Calculated properties

When SrPtTeO$_{6}$ [P312, #149] is calculated with r2SCAN, the valence-band separation E$_{v1}$ − E$_{v2}$ is 0.10 eV.

When AgHg$_{2}$BS$_{4}$ [Pmn2$_{1}$, #31] is calculated with r2SCAN, the valence-band separation E$_{v1}$ − E$_{v2}$ is 0.00 eV.

We ran r2SCAN+rVV10 on C$_{22}$H$_{26}$N$_{4}$O$_{4}$ [P-1, #2] and found that its valence-band separation E$_{v1}$ − E$_{v2}$ is 0.09 eV.

We ran r2SCAN+rVV10 on SiP [P-3m1] and found that its valence-band separation E$_{v1}$ − E$_{v2}$ is 1.55 eV.

When KNa$_{2}$Ag$_{3}$Cl$_{6}$ [C2/m, #12] is calculated with r2SCAN+rVV10, the valence-band separation E$_{v1}$ − E$_{v2}$ is 0.08 eV.

When K$_{4}$Nb$_{2}$Si$_{8}$O$_{23}$ [P-1, #2] is calculated with r2SCAN, the valence-band separation E$_{v1}$ − E$_{v2}$ is 0.02 eV.

When CsAgPS$_{3}$ [C2/m, #12] is calculated with r2SCAN+rVV10, the valence-band separation E$_{v1}$ − E$_{v2}$ is 0.09 eV.

We ran r2SCAN+rVV10 on CH$_{3}$NH$_{3}$C$_{4}$H$_{5}$O$_{6}$ [P1, #1] and found that its valence-band separation E$_{v1}$ − E$_{v2}$ is 0.49 eV.

We ran r2SCAN+rVV10 on Tl$_{3}$Tm$_{2}$BiTe$_{6}$ [C2/m, #12] and found that its valence-band separation E$_{v1}$ − E$_{v2}$ is 1.05 eV.

When Hg$_{2}$GeTe$_{4}$ [I-4, #82] is calculated with r2SCAN+rVV10, the valence-band separation E$_{v1}$ − E$_{v2}$ is 0.00 eV.

When Na$_{2}$SbBr$_{5}$ [C2, #5] is calculated with r2SCAN+rVV10, the valence-band separation E$_{v1}$ − E$_{v2}$ is 0.64 eV.

When Li$_{5}$RhO$_{4}$ [P2/m, #10] is calculated with r2SCAN, the valence-band separation E$_{v1}$ − E$_{v2}$ is 0.36 eV.

We ran r2SCAN on La$_{2}$ZnHfO$_{6}$ [R-3, #148] and found that its valence-band separation E$_{v1}$ − E$_{v2}$ is 0.05 eV.

When Cs6CdF8 [R-3] is calculated with r2SCAN, the valence-band separation E$_{v1}$ − E$_{v2}$ is 0.00 eV.

When Tl3At2Br [Immm] is calculated with r2SCAN+rVV10, the valence-band separation E$_{v1}$ − E$_{v2}$ is 0.38 eV.

We ran r2SCAN+rVV10 on C$_{11}$H$_{16}$N$_{2}$O$_{3}$ [P-1, #2] and found that its valence-band separation E$_{v1}$ − E$_{v2}$ is 0.19 eV.